With HSE06 with spin–orbit coupling, we obtain for PtGeS3 [C2/m, #12] a S (undoped, highest-σ direction, 900 K) of -719 uV/K.
Calculations on substitutional Gd on the Bi site in bismuth copper oxyselenide (BiCuOSe) [P4/nmm, #129] (at the defect's most favorable μ limit) with r2SCAN with HSE06 band edges yield a defect formation energy at mid-gap of 0.20 eV.
Calculations on Sr4PSe2 [Cmcm, #63] with HSE06 hybrid DFT yield a theoretical energy band gap of 0.6 eV.
Calculations on an Au-on-Sb antisite defect in AuSbO3 [C2/m, #12] (μi fixed by the host's decomposition phases) with r2SCAN with HSE06 band edges (remark: The perfect crystal gains by a distortion that a defect or a carrier set off in another calculation, so it is probably unstable at 0 K, and these numbers are for the undistorted form) yield a formation energy at the VBM for charge state 0 of 1.35 eV and a formation energy at the VBM for charge state -1 of 1.77 eV.
With r2SCAN meta-GGA, we obtain for ZrTi2In5 [I4/mmm, #139] a universal anisotropy index A^U of 0.15.
With r2SCAN with HSE06 band edges, we obtain for Mn on V's site in V2O5 [Cc] (site 4a at 0 0.13 0) a full width at half maximum of the emission band at room temperature for hole capture at charge +1 of 0.62 eV.
With r2SCAN meta-GGA, we obtain for V2Ru3Ir [P2/m] a magnitude of the Ir quadrupole coupling constant of 222 MHz and a highest nuclear quadrupole resonance frequency of iridium of 111 MHz.
With HSE06 with spin–orbit coupling, we obtain for Sr3SbN [P63/mmc, #194] an undoped a-axis Seebeck coefficient at 900 K of 36 uV/K and an intrinsic Scc(900 K) of 83 uV/K.